DFT results

[r2SCAN+SOC] matlockite-type CaIF: valence-band spin splitting = 0.00 meV, VB spin-splitting coefficient α = 0.00 eV Å, spin splitting of the conduction band = 0.00 meV, conduction-band spin-splitting constant α = 0.00 eV Å
[r2SCAN+SOC] MgAg3Rb3Cl8 (#166): valence-band spin splitting = 0.00 meV, VB spin-splitting coefficient α = 0.00 eV Å, spin splitting of the conduction band = 0.00 meV, conduction-band spin-splitting constant α = 0.00 eV Å
[r2SCAN+SOC] SnAl4Te7 (#31): valence-band spin splitting = 90 meV, spin splitting of the conduction band = 7 meV
[r2SCAN+SOC] HgS (#70): valence-band spin splitting = 0.00 meV, VB spin-splitting coefficient α = 0.00 eV Å, spin splitting of the conduction band = 0.00 meV, conduction-band spin-splitting constant α = 0.00 eV Å
[r2SCAN+SOC] C12H8Cl2O9Pb2S2 (P-1): valence-band spin splitting = 0.00 meV, VB spin-splitting coefficient α = 0.00 eV Å, spin splitting of the conduction band = 0.00 meV, conduction-band spin-splitting constant α = 0.00 eV Å
[r2SCAN+SOC] Zn4Se3S (R3m): valence-band spin splitting = 0.00 meV, spin splitting of the conduction band = 0.00 meV
[r2SCAN+SOC] Hg2CaCs2Se4 (#12): valence-band spin splitting = 0.00 meV, VB spin-splitting coefficient α = 0.00 eV Å, spin splitting of the conduction band = 0.00 meV, conduction-band spin-splitting constant α = 0.00 eV Å
[r2SCAN+SOC] MgSrAsF (#129): valence-band spin splitting = 0.00 meV, VB spin-splitting coefficient α = 0.00 eV Å, spin splitting of the conduction band = 0.00 meV, conduction-band spin-splitting constant α = 0.00 eV Å
[r2SCAN+SOC] AuLaBaSeS2 (#63): valence-band spin splitting = 0.00 meV, VB spin-splitting coefficient α = 0.00 eV Å, spin splitting of the conduction band = 0.00 meV, conduction-band spin-splitting constant α = 0.00 eV Å
[r2SCAN+SOC] ZnCsO (#71): valence-band spin splitting = 0.00 meV, VB spin-splitting coefficient α = 0.00 eV Å, spin splitting of the conduction band = 0.00 meV, conduction-band spin-splitting constant α = 0.00 eV Å
[r2SCAN+SOC] InGeS3 (P-31m): valence-band spin splitting = 0.00 meV, VB spin-splitting coefficient α = 0.00 eV Å, spin splitting of the conduction band = 0.00 meV, conduction-band spin-splitting constant α = 0.00 eV Å
[r2SCAN+SOC] C6H13InO3 (P1): valence-band spin splitting = 5 meV, spin splitting of the conduction band = 0.00 meV
[r2SCAN+SOC] Ta3SeCl7 (#156): valence-band spin splitting = 12 meV, VB spin-splitting coefficient α = 0.10 eV Å, spin splitting of the conduction band = 12 meV, conduction-band spin-splitting constant α = 0.14 eV Å
[r2SCAN+SOC] K2Mg2Si2O7 (P-31m): valence-band spin splitting = 0.00 meV, VB spin-splitting coefficient α = 0.00 eV Å, spin splitting of the conduction band = 0.00 meV, conduction-band spin-splitting constant α = 0.00 eV Å
[r2SCAN+SOC] Ra2MgF6 (I4/mmm): valence-band spin splitting = 0.00 meV, VB spin-splitting coefficient α = 0.00 eV Å, spin splitting of the conduction band = 0.00 meV, conduction-band spin-splitting constant α = 0.00 eV Å
[r2SCAN+SOC] Na(CH4ON2)Cl·H2O (#5): valence-band spin splitting = 0.00 meV, spin splitting of the conduction band = 0.00 meV
[r2SCAN+SOC] BaCaS2O8 (#164): valence-band spin splitting = 0.00 meV, VB spin-splitting coefficient α = 0.00 eV Å, spin splitting of the conduction band = 0.00 meV, conduction-band spin-splitting constant α = 0.00 eV Å
[r2SCAN+SOC] Y2YbS4 (#122): valence-band spin splitting = 0.00 meV, spin splitting of the conduction band = 0.00 meV
[r2SCAN+SOC] ThS3 (#63): valence-band spin splitting = 0.00 meV, VB spin-splitting coefficient α = 0.00 eV Å, spin splitting of the conduction band = 0.00 meV, conduction-band spin-splitting constant α = 0.00 eV Å
[r2SCAN+SOC] Co5NaS8 (#12): valence-band spin splitting = 0.00 meV, VB spin-splitting coefficient α = 0.00 eV Å, spin splitting of the conduction band = 0.00 meV, conduction-band spin-splitting constant α = 0.00 eV Å
[r2SCAN+SOC] Ag3Bi3TiSe8 (R-3m): valence-band spin splitting = 0.00 meV, VB spin-splitting coefficient α = 0.00 eV Å, spin splitting of the conduction band = 0.00 meV, conduction-band spin-splitting constant α = 0.00 eV Å
[r2SCAN+SOC] Ac2TeSe2 (P-3m1): valence-band spin splitting = 0.00 meV, VB spin-splitting coefficient α = 0.00 eV Å, spin splitting of the conduction band = 0.00 meV, conduction-band spin-splitting constant α = 0.00 eV Å
[r2SCAN+SOC] GaRbH3 (#44): valence-band spin splitting = 0.00 meV, spin splitting of the conduction band = 0.00 meV
[r2SCAN+SOC] VAgTeO6 (#163): valence-band spin splitting = 0.00 meV, VB spin-splitting coefficient α = 0.00 eV Å, spin splitting of the conduction band = 0.00 meV, conduction-band spin-splitting constant α = 0.00 eV Å